Compound	Space group	System	Theory	Remark	Result
C diffusion along the Σ5 (001) twist grain boundary in fcc Ir	-	-	PBEsol	the same calculation in r2SCAN missed its lab check	[310] diffusion activation energy, migration plus any defect formation 1.25 eV; [1̄30] diffusion activation energy, migration plus any defect formation 1.25 eV; change in diffusion activation energy from bulk to boundary (direction of lowest activation energy) -0.49 eV; effective boundary activation energy with segregation, Qgb + E_seg, minus the bulk activation energy (lowest-Q direction) -1.54 eV
m-O₂Zr	-	pair made of Ge incorporated on the Zr sublattice and Ga incorporated on the Zr sublattice, charge 0, spin 1/2, about C1 symmetry, nucleus: Zr with 7 O at 2.02 to 2.37 Å, 2.37 Å from the atom with the most spin	DD-PBE0 on HSE06 geometries	a lower, rearranged state exists; the isotropic part is numerically unsure by about 3 MHz; the isotropic part lacks core polarization	isotropic hyperfine parameter a for zirconium-91 -5.84 MHz
amorphous In-Ga-Zn oxide (In:Ga:Zn = 5:1:3)	-	In atom (bonded to 6 O; 2.71 Å from the defect) at interstitial H (charge +1; as a hydroxyl; nearest metals Zn at 2.6 Å, In at 2.6 Å, In at 2.7 Å, In at 2.7 Å and In at 2.8 Å)	r2SCAN	such values missed their lab check, which had only other elements; a learned potential made the glass	¹¹⁵In quadrupole coupling C_Q (eQV_zz/h) -120 MHz; EFG asymmetry parameter η 0.79
surface reaction SiCl₂I(ads) → SiCl₂(ads) + I(ads) on ScSi(010) with mixed Sc/Si termination (c < a < b)	-	-	harmonic transition-state theory on rev-vdW-DF2	this method missed its lab check on barriers; further bonds break past the saddle	lg(k_fwd/s⁻¹) at 200 °C 11.3; lg(k_fwd/s⁻¹) at 300 °C 11.5; lg(k_fwd/s⁻¹) at 400 °C 11.6; base-10 logarithm of the per-site reverse rate constant in s⁻¹ at 300 °C and unit coverages 0.7
reaction Ti(N(CH3)2)3Cp(g) + 1/3 Si3H8(g) → TiSi(s) + 3 CH3NCH2(g) + 5/2 C2H4(g) + 1/3 H2(g)	-	-	ωB97M-V with measured sublimation enthalpies and rev-vdW-DF2's formation energy of the solid	this method missed its lab check	ΔrH(298 K) 2.93 eV
m-HfO₂	-	pair made of a missing O atom and C incorporated on the O sublattice, on the O site with 4 Hf neighbours at a mean 2.20 Å and the O site with 3 Hf neighbours at a mean 2.08 Å, net spin 1 μB at charge +3 and 0 μB at charge +2, in a metastable form at charge +3	r2SCAN	it has rearranged away from the named sites; one charge is never the lowest (negative U)	configuration coordinate displacement ΔQ for the +3/+2 transition 3.28 amu^½ Å; largest atomic displacement between the +3 and +2 charge states 0.17 Å
surface reaction HN(CH₃)₂* → N(CH₃)₂* + H* over θ-CuAl₂(101) (Al/Cu termination)	-	-	rev-vdW-DF2	not checked against measurements	ΔE of reaction with adsorbates at infinite separation -0.21 eV
C	Fd-3m	Mg on C's site next to interstitial H, in its lowest form at each charge	HSE06	-	change in defect formation energy at -1.5% volumetric strain under hydrostatic deformation, charge state -1, Fermi level at the VBM 570 meV; change in defect formation energy at +1.5% volumetric strain under hydrostatic deformation, charge state -1, Fermi level at the VBM -563 meV; change in defect formation energy at -2% biaxial strain in the (001) plane, most favorable orientation, charge state -1, Fermi level at the VBM 1108 meV; change in defect formation energy at +2% biaxial strain in the (001) plane, most favorable orientation, charge state -1, Fermi level at the VBM -1615 meV; ΔE_form (-1% strain, uniaxial stress ∥ [110], q = -1, EF at VBM, most stable orientation) 155 meV; ΔE_form (+1% strain, uniaxial stress ∥ [110], q = -1, EF at VBM, most stable orientation) -480 meV
amorphous oxide with a metal composition of In:Ga:Zn = 3:2:1	-	In atom (bonded to 6 O at 2.10 to 2.29 Å), defect-free, quenched sample 7	HSE06 on r2SCAN geometries	such values missed their lab check, which had only other elements; a learned potential made the glass	¹¹⁵In quadrupole coupling C_Q (eQV_zz/h) -170 MHz
one Cl atom replacing one O atom in amorphous In-Ga-Zn oxide (In:Ga:Zn atomic ratio 2:1:1)	-	at an O site originally bonded to In at 2.10 Å, In at 2.17 Å, In at 2.19 Å, In at 2.38 Å	HSE06	a learned potential made the glass; not checked against measurements; one site in one model; may include the glass's own relaxation	Fermi level, counted upwards from the conduction band minimum, at which the ion takes two electrons and parts into a neutral O vacancy and a distant ion (charge +1) 0.71 eV
Si-I	-	pair made of an interstitial Ni atom and a substitutional Sn dopant, charge +1, spin 1/2, about Cs symmetry, nucleus: Si with 4 Si at 2.34 to 2.36 Å, 4.57 Å from the atom with the most spin, mean of 2 alike	HSE06	sensitive to the k-mesh	net unpaired spin inside the atomic Voronoi polyhedron 0.020 electrons; s-projected spin magnetization within the atom's PAW sphere 0.001 electrons; Np↑ − Np↓ in the atom's PAW sphere 0.008 electrons; integrated d spin density inside the atomic PAW sphere 0.001 electrons
amorphous InGaZnO4 with 6.9 OH per nm²	-	band of the Al-O stretch of O bonded to Al and two Zn (one mode per cell) at the reacting site after the step O-AlCl2* + H2O → O-AlCl(OH)* + HCl (earlier: AlCl3 monomer binds at O-H and loses Cl as HCl), 1.2 nm² cell	rev-vdW-DF2	one small patch, and a learned potential made the glass; the product may have lower forms	average length of the stretching bonds 1.747 Å
non-crystalline Ga-Zn oxide of metal composition Ga:Zn = 2:1	-	Ga atom (bonded to 4 O; 3.80 Å from the defect) at an O vacancy holding one H (charge +1; as H on metal; the missing O was bonded to 2 Ga and 1 Zn; nearest metals Ga at 1.9 Å, Zn at 2.0 Å, Ga at 2.5 Å, Ga at 2.5 Å and Zn at 3.5 Å)	HSE06 on r2SCAN geometries	such values missed their lab check; a learned potential made the glass; includes a lasting rearrangement of the glass	⁷¹Ga NMR quadrupolar coupling parameter C_Q 20.1 MHz
transfer of one chlorine atom from Al(CH₃)₂Cl* to the surface, leaving Al(CH₃)₂*, on CoAl(110) (Al/Co-terminated, 3.3 preadsorbed PF₃/nm²)	-	0.91 nm² cell	rev-vdW-DF2	this method missed its lab check on clean surfaces' barriers; the saddle is mainly another motion than the bond's breaking	transition-state level on the energy profile, with the gas-phase reactant as zero -1.13 eV
one Ar atom on free-standing monolayer H-phase MoSe₂ with a single Se → O substitution in the upper Se layer	-	-	RPBE-D3(0) on r2SCAN+rVV10 geometries	r2SCAN+rVV10 missed its lab check on the few such cases measured; bonds of the sheet break open; new bonds form within the sheet; partly strain, at r2SCAN+rVV10's lattice constant	ETS − E_sheet − E_gas for permeation 8.85 eV
gaseous Re(OOH)Cl4	-	-	ωB97M-V//ωB97X-D3(BJ)	-	ground-state spin multiplicity (2S+1) 3